Computed values

carbon (C) (R3̄)
functional: r2SCAN+D3(BJ)-ATM
⟨ε_∞⟩: 7.101
n_avg (long-wavelength limit, mean over directions): 2.665
birefringence (n_e − n_o): -0.055
measured: C (diamond, Fd-3m): refractive index 2.4 (optical); C (graphite, P63/mmc): size of the birefringence 0.5 (single crystal); C (tetrahedrally coordinated): electronic permittivity 5.66

ordered Al₀.₅Ga₀.₅P₀.₅As₀.₅ (Pmc2₁), under 2 GPa
functional: DFT-PBEsol
remark: doubtful
⟨ε_∞⟩: 10.13
n_avg (long-wavelength limit, mean over directions): 3.183

rhombohedral CsGeCl3 (R3m), +1.5% biaxial strain in the (0001) plane
functional: DFT-PBE
remark: doubtful
⟨ε_∞⟩: 3.581
n_avg (long-wavelength limit, mean over directions): 1.892

TiSi2C3 (I-4m2), -1% biaxial strain in the (001) plane
functional: DFT-PBE
remark: doubtful
⟨ε_∞⟩: 10.81

β-sodium disulfide
functional: DFT-PBEsol
remark: doubtful
⟨ε_∞⟩: 4.322
n_avg (long-wavelength limit, mean over directions): 2.079

ordered Mg₀.₅Zn₀.₅Al₂Te₄ (F4̄3m)
functional: DFT-PBEsol
remark: doubtful
⟨ε_∞⟩: 10.73
n_avg (long-wavelength limit, mean over directions): 3.276

GaScInN3 (P3m1)
functional: DFT (LDA)
⟨ε_∞⟩: 9.985
n_avg (long-wavelength limit, mean over directions): 3.160

potassium tetrafluoroaluminate (KAlF₄) (I4̄m2)
functional: DFT-r2SCAN
⟨ε_∞⟩: 1.770

CuAu-I Al₀.₅Ga₀.₅As, (110) plane strained biaxially by -3%
functional: DFT-PBE
remark: doubtful
⟨ε_∞⟩: 11.61

Sc₅InN₆ (P3̄m1)
functional: DFT-PBEsol
remark: doubtful
⟨ε_∞⟩: 10.92
n_avg (long-wavelength limit, mean over directions): 3.304

Na4HgP2 (R-3m)
functional: DFT-PBEsol
remark: doubtful
⟨ε_∞⟩: 6.082
n_avg (long-wavelength limit, mean over directions): 2.466

KCaCO₃F (P6̄m2), (0001) plane strained biaxially by -3.6%
functional: PBE+D3
⟨ε_∞⟩: 2.484
n_avg (long-wavelength limit, mean over directions): 1.576
birefringence (n_e − n_o): -0.134